Computed values

- Al₂Sc₂ZnMgO₈ in Imm2: DFT (PBEsol) (remark: doubtful) reciprocal of the direction-averaged inverse hole effective mass 1.053 m_0
- Hf₃S₄Se₂ in Cm, nanosheet, 1L: PBE+D3(BJ) reciprocal of the direction-averaged inverse hole effective mass 0.216 m_0
- NbTaScLuO₈ in P2: DFT (PBE) (remark: doubtful) reciprocal of the direction-averaged inverse hole effective mass 2.425 m_0
- Hf4ZrSe10 in C2/m: r2SCAN+rVV10 reciprocal of the direction-averaged inverse hole effective mass 0.542 m_0